DFT results

With HISS, we obtain for CaZr<sub>2</sub>Ru<sub>2</sub> in I4/mmm an electronic density of states near the Fermi level (within about 0.2 eV) of 0.444 states/eV per atom.

Calculations on Bi<sub>2</sub>TeS in R3m with OFR2 yield an electronic density of states near the Fermi level (within about 0.2 eV) of 0.453 states/eV per atom and an average Fermi velocity of 6.828 10⁵ m/s.

Calculations on LaTiPd2Zn in I-4m2 with DFT-r2SCAN yield an electronic density of states near the Fermi level (within about 0.2 eV) of 1.134 states/eV per atom.

Calculations on LuCuSn in P6<sub>3</sub>mc with BEEF-vdW yield an electronic density of states near the Fermi level (within about 0.2 eV) of 0.167 states/eV per atom.

With DFT-HSE06, we obtain for MgRuSn in Pmmm (fixed MgRuGa cell) an electronic density of states near the Fermi level (within about 0.2 eV) of 0.315 states/eV per atom and an average Fermi velocity of 9.092 10⁵ m/s.

With DFT-HSE06, we obtain for ZrIr2Li in P4/mmm an electronic density of states near the Fermi level (within about 0.2 eV) of 0.426 states/eV per atom, an arithmetic mean of the Voigt and Reuss shear moduli of 64.50 GPa, a Young's modulus (Voigt–Reuss–Hill average) of 173.3 GPa, an elastic modulus C<sub>11</sub> of 254.8 GPa, an elastic modulus C<sub>12</sub> of 117.1 GPa and an elastic modulus C<sub>13</sub> of 175.4 GPa.

Calculations on In<sub>3</sub>TeIS in P3m1 with DFT-r2SCAN yield an electronic density of states near the Fermi level (within about 0.2 eV) of 0.156 states/eV per atom.

With rVV10, we obtain for MgNbI<sub>4</sub> in R-3m (fixed MgVI<sub>4</sub> cell) an electronic density of states near the Fermi level (within about 0.2 eV) of 0.657 states/eV per atom.

Calculations on W<sub>2</sub>MoRu in Fm-3m (fixed Nb<sub>2</sub>MoRu cell) with r2SCAN+rVV10+SOC yield an electronic density of states near the Fermi level (within about 0.2 eV) of 1.063 states/eV per atom and an average Fermi velocity of 3.513 10⁵ m/s.

With DFT (LDA), we obtain for TaS<sub>2</sub> in R-3m (ε<sub>biax</sub> = -0.8% in the (0001) plane) an electronic density of states near the Fermi level (within about 0.2 eV) of 0.454 states/eV per atom, an average Fermi velocity of 5.647 10⁵ m/s, a strain energy of 1.706 meV per atom and an average in-plane stress (tensile positive) of -1.728 GPa.

With r2SCAN+SOC, we obtain for TaNbCSn in P-3m1 an electronic density of states near the Fermi level (within about 0.2 eV) of 0.392 states/eV per atom.

With HISS, we obtain for PbSiGe2 in Pmm2 an electronic density of states near the Fermi level (within about 0.2 eV) of 0.008 states/eV per atom.